Calculated properties

Compound & Space group & Functional & K_0 [GPa] \\
\hline
orthorhombic chromium phosphide & Pnma & r2SCAN & 86 \\